carborundum (SiC) [P63mc], aluminum replacing silicon at the carbon-core 90° Shockley partial basal dislocation, 4H polytype, Burgers vector 1/3⟨1-100⟩, line along ⟨11-20⟩, glide plane (0001), core structure: glide set, with the single-period reconstruction, one defect per 12.3 Å of line by DFT-r2SCAN → shortest interatomic distance to Al at the core in charge state -1 1.98 angstrom, Löwdin charge on Al at the dislocation core in charge state -1 0.82 e, distance of the lowest-energy site from the dislocation core centre, charge state -1 3.1 angstrom, excess Voronoi volume, in the undecorated dislocation core, of the lowest-energy site for defect charge -1 6.3 %
initially bare Cu(111), then modified (added N: 6.1 per nm²), recoil ejection of N from the surface, kick along the outward normal to the N atom, which has 4 N-Cu bonds to the surface and lies 0.16 Å below the highest atom, 0.66 nm² cell at 0 K, one trajectory after a recoil of 6.124 eV by r2SCAN molecular dynamics → spin moment inside the atomic spheres of the nitrogen at 86.74 fs 1.89 μ_B, spin moment inside the atomic spheres of the nitrogen at 109.2 fs 1.92 μ_B
polar orthorhombic (Pca21) HfO2 with La on 12.5% of the cation sites and Mo on 6.25% of the cation sites, stress-free, one quasi-random Hf26La4Mo2O64 cell, single domain, axis 1 the long one and 3 along the polarization as counted from fluorite by DFT-HSE06 (remark: not checked against measurements) → piezoelectric stress coefficient e33 -2.36 C/m², piezoelectric stress coefficient e31 -4.10 C/m², piezoelectric stress coefficient e32 -1.97 C/m², piezoelectric stress coefficient e15 -0.56 C/m², piezoelectric stress coefficient e24 0.21 C/m²
ferroelectric orthorhombic (Pca2_1) Hf0.5Zr0.5O2(001) sandwiched between HfN(110) electrodes under short-circuit conditions, 8-cation-layer ordered-alloy film, NaCl-type HfN coherently strained to it, single domain, atomically abrupt interfaces, cubic fluorite as the polarization reference by TASK on r2SCAN+rVV10 geometries (remark: the same calculation in HSE06 missed its lab check; the electrode is strained by up to 5.1%; electrons in the film probably pin an interface's barrier) → Schottky barrier for electrons ΦBn (P away from the contact) 0.89 eV, conduction-band offset from the electrode Fermi level (P toward the interface) 0.27 eV, hole barrier height for polarization directed away from the interface 4.42 eV, EF − EV at the interface that the polarisation points towards 5.04 eV
α-cristobalite SiO2(101) surface with 4.9 single silanol groups per nm², C atom (in C8H17N2Ni; bonded to H, N and 2 C; C-N 1.46 Å, C-C 1.52 to 1.53 Å) of the adsorbed product of the step O-H* + Ni(iPr-amd)2 → O-Ni(iPr-amd)* + HiPr-amd (iPr-amd = N,N'-diisopropylacetamidinato), θ = 0.61 nm⁻² by HSE06 ΔSCF on r2SCAN+rVV10 geometries (remark: its lab check passed, but had no case like this; the product may have lower forms) → C 1s binding energy (referenced to the vacuum level of the adsorbate-free surface, calibrated to one measured line) 291.90 eV
the aqueous cleavage of the Si-Cl bond of Si(SiH3)3-Cl (a cluster model of silicon after a halogen's etch) by OH⁻, no further explicit waters, etchant at 1 mol/L, direct path with no adduct by PBE0-D3(BJ)/SMD//B3LYP-D4 (remark: this method missed its lab check; no saddle was found, so a constrained structure stands in for it; with so few waters the separated reactants lie too high, so the etchant seems too reactive) → Gibbs free energy of the transition state (Si–O formation, Si–Cl cleavage) relative to the separated reactants at 25 °C 24.6 kJ mol⁻¹
Si3Ge (P-4m2) with Sb on 0.521% of the Si sites (1.9×10²⁰ cm⁻³), ordered alloy, periodic array of neutral dopants, site beside 2 Si and 2 Ge, at the undoped r2SCAN lattice, site symmetry mm2 by DFT-r2SCAN (remark: not checked against measurements; another form is close in energy, and other methods may prefer it) → ⟨dNN⟩ around Sb 2.590 angstrom, shortest bond length around Sb 2.569 angstrom, maximum nearest-neighbor (NN) distance d_max of Sb 2.610 angstrom, shift of Sb away from its nominal lattice site 0.01 angstrom, avg. NN bond length of the replaced host atom (undoped) 2.379 angstrom
AlCpI2 adsorbed on Al-terminated NiAl(100) by RPBE//rev-vdW-DF2 (remark: the same calculation in rev-vdW-DF2 missed its lab check on binding energies; an adsorbate's ring lies on the surface, and has nearly left its metal) → harmonic Gibbs free energy of adsorption at 10 Pa and 200 °C -0.31 eV, harmonic Gibbs free energy of adsorption at 10 Pa and 300 °C 0.01 eV, harmonic Gibbs free energy of adsorption at 10 Pa and 400 °C 0.33 eV